DFT results

According to r2SCAN + a Boltzmann size-effect model, YCoGe$_2$ [Cmcm, No. 63] ((011) surface orientation, in-plane transport direction orthogonal to [100], no grain boundaries, purely diffuse surface scattering) (remark: not checked against measurements; its bulk resistivity comes from a calculation that missed its lab check) has a resistivity at 295 K for a film thickness of 5 nm of 97.4 μΩ·cm, a resistivity at 295 K for a film thickness of 10 nm of 76.2 μΩ·cm and a resistivity at 295 K for a film thickness of 20 nm of 65.3 μΩ·cm.
At the r2SCAN + a Boltzmann size-effect model level, monoclinic CoGe (single-crystalline, (011) top surface, I ∥ [01$\bar{1}$], specularity parameter p = 0 at all surfaces) (remark: not checked against measurements; its bulk resistivity comes from a calculation that missed its lab check) shows a resistivity at 295 K for a film thickness of 5 nm of 48.2 μΩ·cm, a resistivity at 295 K for a film thickness of 10 nm of 36.8 μΩ·cm and a resistivity at 295 K for a film thickness of 20 nm of 30.9 μΩ·cm.